crystal, symmetry, system, theory, remark, result
rock-salt VC, Fm-3m, -, vdW-DF, -, DOS within ~0.2 eV of E_F 0.618 states/eV per atom; average Fermi velocity 4.351 10⁵ m/s
Co2Cu intermetallic, #164, -, EAM (force field), -, mean atomic volume 11.4 Å³/atom
C4H10Cl2N10Zn, #15, "(001) biaxial strain, ε = +2.4%", HSE06+D3, -, maximum first-shell bond length around chlorine 2.687 Å; strain component in the direction normal to (001) -1.361 %
InSiO3, #162, "uniaxial strain ∥ [1-100]: -3%, transverse dimensions constant", TASK, -, effective mass of electrons 0.41 m0
Pb3Mg2Se5, R-3m, +2% biaxial strain in the (11-20) plane, DFT-HSE06, -, cell parameter a 4.190 Å; cell length c 52.76 Å; ρ 6.740 g/cm3; mean distance to the closest neighbouring atom 2.922 Å; shortest bond length from Se to its first coordination sphere 2.786 Å; maximum first-shell bond length around selenium 3.096 Å
MnRhCoSi (manganese rhodium cobalt silicide), #216, "(001) in-plane biaxial strain of -3%, no out-of-plane cell relaxation", DFT-HSE06, -, DOS within ~0.2 eV of E_F 0.183 states/eV per atom; near-E_F spin polarization 84.23 %; highest spin magnetic moment among all atomic sites 3.671 μB
AgGdOTe, #129, -, DFT-HSE06, -, bulk modulus B 73 GPa
NbZr3CN3, #123, -, DFT-PBEsol, -, C33 645.1 GPa; C44 145.0 GPa; Poisson's ratio (Voigt–Reuss–Hill average) 0.237; isotropic aggregate V_P 8.284 km/s; polycrystalline transverse sound velocity 4.866 km/s; elastic-constant Debye temperature T_D 708.5 K
SrTaO3, I4/mcm, +1% uniaxial strain along [110], DFT-r2SCAN, -, cell parameter a 5.724 Å; cell length c 8.069 Å; ρ 7.953 g/cm3; mean distance to the closest neighbouring atom 2.171 Å; shortest bond length from O to its first coordination sphere 2.017 Å; maximum first-shell bond length around oxygen 2.039 Å
Pt6Cu2Zn, Fmmm, -, DFT-PBEsol, -, bulk modulus B 241 GPa
Ir2SnPb7, Cm, +1.5% biaxial strain in the (001) plane, DFT-r2SCAN, -, mean atomic volume 26.9 Å³/atom
Li4IrO4 (lithium iridium oxide), #87, -, DFT-HSE06, not the ground state, modulus of rigidity (Hill average) 31.48 GPa; isotropic Young's modulus in the Voigt–Reuss–Hill (VRH) scheme 81.88 GPa; C11 93.64 GPa; C12 47.60 GPa; C13 58.02 GPa; C33 105.1 GPa
Ca3Zn3Hg intermetallic, #44, -, r2SCAN+SOC, -, DOS within ~0.2 eV of E_F 0.668 states/eV per atom
Bi2Sb2STe5, #10, -, rev-vdW-DF2, -, mean atomic volume 32.5 Å³/atom
Al4GaAs4Sb, #44, "(001) biaxial strain, ε = +0.75%", DFT-r2SCAN, -, effective mass of electrons 0.18 m0
PbSe3 (lead selenide), #11, -, rev-vdW-DF2, -, ΔH_f -0.19 eV atom⁻¹